compound	system	functional	remark	result
CH<sub>3</sub>OH* + I* → CH<sub>3</sub>O* + HI* on Mo(110)	-	harmonic transition-state theory on r2SCAN+rVV10//rev-vdW-DF2	the same calculation in rev-vdW-DF2 missed its lab check on barriers	log10 of the forward rate constant in s⁻¹ at 200 °C, per site at unit coverages -0.7; log10 of the forward rate constant in s⁻¹ at 300 °C, per site at unit coverages 1.6; log10 of the forward rate constant in s⁻¹ at 400 °C, per site at unit coverages 3.2; 300 °C reverse rate constant per site at unit coverages, log10(k/s⁻¹) 9.4
splitting of adsorbed SiH<sub>2</sub>N(C(CH<sub>3</sub>)(NCH<sub>3</sub>))(CH<sub>3</sub>) into surface-bound SiH<sub>2</sub> and N,N'-dimethylacetamidinate fragments on the (0001) face of ruthenium	Me-amd: N,N'-dimethylacetamidinate	harmonic transition-state theory on rev-vdW-DF2	this method missed its lab check on barriers	log10 k<sub>f</sub>(200 °C) in s⁻¹ 10.3; log10 k<sub>f</sub>(300 °C) in s⁻¹ 11.0; log10 k<sub>f</sub>(400 °C) in s⁻¹ 11.5; 300 °C reverse rate constant per site at unit coverages, log10(k/s⁻¹) 8.1